Calculations on a (11-20)-oriented F6Li2Nb surface [P-31m] (9.9 Å thick) with DFT-HSE06 yield a theoretical band gap of 0.00 eV. With r2SCAN+rVV10, we obtain for a neutral Al-on-Ga antisite (site 1 of 2) in InGaAl2N4 [P3m1] (48-atom cell) a theoretical widest gap near the Fermi level of 1.430 eV and a theoretical gap between filled and empty levels of 1.430 eV. With DFT-r2SCAN, we obtain for a neutral vacant Si site in Pd3SiSr3 [P-1] (relative to the pure elements, supercell of 28 atoms) a defect formation energy of 1.97 eV. Calculations on Au2Zn2Al [P2/c] with DFT-r2SCAN yield a lattice constant a of 4.358 Å, a lattice constant b of 9.018 Å and a lattice constant c of 6.135 Å. Calculations on the (010) surface of InGaSe3 [Cc] (6.0 Å film) with HISS yield an electron affinity of 4.07 eV. With DFT-PBEsol, we obtain for a substitutional Pb impurity at the Tl site in CoF6MgTl2 [Fm-3m] (sublattice concentration 1/6) a lattice constant a of 8.182 Å, a mean distance from the doped site to its 12 nearest neighbours of 2.767 Å and a change in volume per atom of 0.179 %. With DFT (LDA), we obtain for the (100) surface of CaPtCuGa2 [I-4m2] (8.2 Å film) (remark: doubtful: it includes the strain energy of another functional's geometry) a surface energy of 1.08 J/m². With PBEsol+DMFT, we obtain for a substitutional Au impurity at the Pt site in Ni3Pt2 [R-3m] (doped with 25% gold) a largest lasting moment of a d shell in the paramagnet of 0.490 μB and a largest instantaneous moment of a d shell of 1.056 μB.